First-principles data

crystal; space group; system; functional; orientationally averaged lattice thermal conductivity κ_lat with grain-boundary scattering (d = 50 nm, T = 300 K, ML potential, BTE) [W m-1 K-1]
BaNiO3; P63/mmc; temperature: 300, grain: 50; Boltzmann equation in PET-MAD, on a structure that the potential relaxed and DFT didn't; 11.53
In₇As₅S₃; R3m; temperature: 300, grain: 50; Boltzmann equation in PET-MAD, on a structure that the potential relaxed and DFT didn't; 2.47
Pb₂TiO₆; Pbcn; temperature: 300, grain: 50; Boltzmann equation in PET-MAD, on a structure that the potential relaxed and DFT didn't; 2.71
CdSnAs₂; I-42d; temperature: 300, grain: 50; Boltzmann equation in PET-MAD, on a structure that the potential relaxed and DFT didn't; 2.66
Zn₂W₃O₈; P6₃mc; temperature: 300, grain: 50; Boltzmann equation in PET-MAD, on a structure that the potential relaxed and DFT didn't; 4.68
SrThAs₂; R-3m; temperature: 300, grain: 50; Boltzmann equation in PET-MAD, on a structure that the potential relaxed and DFT didn't; 2.78
AgSi₄As₃; P-43m; temperature: 300, grain: 50; Boltzmann equation in PET-MAD, on a structure that the potential relaxed and DFT didn't; 1.78
Pt2ZrO4; I41/a; temperature: 300, grain: 50; Boltzmann equation in PET-MAD, on a structure that the potential relaxed and DFT didn't; 6.60